DFT results

According to r2SCAN+rVV10, monoclinic GeNb₂Te₄ (P2₁/c) has a density of 6.86 g cm⁻³, an E_hull (compound itself excluded from the hull) of -24 meV atom⁻¹ and an E_coh per atom of 4.49 eV atom⁻¹. At the r2SCAN level, monoclinic Ni-Au-In compound NiAu₇In (Cm) shows a density of 16.72 g cm⁻³, an E_hull (compound itself excluded from the hull) of 51 meV atom⁻¹, an E_coh per atom of 3.46 eV atom⁻¹ and a Fermi-level density of states of 0.34 per eV per atom. At the r2SCAN level, monoclinic Zr₂GeSiSe₂ (P2₁/m) shows a density of 6.43 g cm⁻³, an E_hull (compound itself excluded from the hull) of 1 meV atom⁻¹, an E_coh per atom of 5.35 eV atom⁻¹ and a Fermi-level density of states of 0.10 per eV per atom. According to optB86b-vdW, triclinic Li₆Nb₅WOF₃₅ (P1) has a density of 3.87 g cm⁻³ and an E_hull (compound itself excluded from the hull) of 31 meV atom⁻¹. At the r2SCAN level, Ca3SnSe4 (P2/c) shows a density of 4.32 g cm⁻³, an E_hull (compound itself excluded from the hull) of 37 meV atom⁻¹ and an E_coh per atom of 4.27 eV atom⁻¹. According to r2SCAN, Hf12Si13 (Pmmn) has a density of 9.92 g cm⁻³, an E_hull (compound itself excluded from the hull) of 4 meV atom⁻¹, an E_coh per atom of 6.30 eV atom⁻¹ and a Fermi-level density of states of 0.22 per eV per atom. At the r2SCAN level, monoclinic Sr₂₃SiO₂₄ (Pm) shows a density of 4.90 g cm⁻³, an E_hull (compound itself excluded from the hull) of 73 meV atom⁻¹ and an E_coh per atom of 5.28 eV atom⁻¹. At the r2SCAN level, TiMnFe4Si2 (R-3m) shows a density of 7.23 g cm⁻³, an E_hull (compound itself excluded from the hull) of 55 meV atom⁻¹, an E_coh per atom of 4.83 eV atom⁻¹ and a Fermi-level density of states of 0.36 per eV per atom. According to r2SCAN+rVV10, SrLa2O4 (R-3m) has a density of 6.12 g cm⁻³, an E_hull (compound itself excluded from the hull) of 24 meV atom⁻¹ and an E_coh per atom of 6.63 eV atom⁻¹. At the r2SCAN level, monoclinic NaAl₇ON₇H (C2/m) shows a density of 3.05 g cm⁻³, an E_hull (compound itself excluded from the hull) of 48 meV atom⁻¹ and an E_coh per atom of 5.40 eV atom⁻¹. At the r2SCAN level, triclinic Ba₃₁O₃₀(OH)Br (P1) shows a density of 5.83 g cm⁻³, an E_hull (compound itself excluded from the hull) of 24 meV atom⁻¹ and an E_coh per atom of 5.12 eV atom⁻¹. At the r2SCAN+rVV10 level, 2H-vanadium(IV) telluride shows a density of 6.47 g cm⁻³, an E_hull (compound itself excluded from the hull) of 136 meV atom⁻¹ and an E_coh per atom of 3.72 eV atom⁻¹. According to r2SCAN, monoclinic Ga₅Al₃GeO₁₄ (Cm) has a density of 5.12 g cm⁻³. According to r2SCAN, rhombohedral silver manganese chromium selenide Ag₂MnCrSe₄ (R3m) has a density of 6.17 g cm⁻³, an E_hull (compound itself excluded from the hull) of 31 meV atom⁻¹, an E_coh per atom of 3.36 eV atom⁻¹ and a Fermi-level density of states of 0.31 per eV per atom. At the r2SCAN level, orthorhombic holmium platinum germanide Ho₂PtGe₆ (Cmce) shows a density of 9.06 g cm⁻³, an E_hull (compound itself excluded from the hull) of -10 meV atom⁻¹ and a Fermi-level density of states of 0.17 per eV per atom. According to PBEsol, tetragonal Li₂PbGeTe₄ (I4̄2m) has a density of 5.85 g cm⁻³ and an E_hull (compound itself excluded from the hull) of 61 meV atom⁻¹.